a-InGaZnO (In:Ga:Zn = 1:4:1), Ga atom (bonded to 3 O and 1 H; to 4 O without the defect; 1.76 Å from the defect) at an O vacancy holding one H (charge +1; as H on metal; the missing O was bonded to 1 In and 2 Ga; nearest metals Ga at 1.8 Å, Ga at 1.9 Å, In at 2.4 Å, Ga at 3.2 Å and Ga at 3.5 Å) | r²SCAN (remark: not checked against measurements; a learned potential made the glass; without the cell's charged background, about 0.2 eV higher per unit of positive charge; with the core hole its sign may differ) | Ga 1s BE shift (initial state only) vs. mean Ga BE of the defect-free film: 0.67 eV | initial-state contribution to the Ga 1s binding energy shift, referenced to the same atom with no defect present: 0.72 eV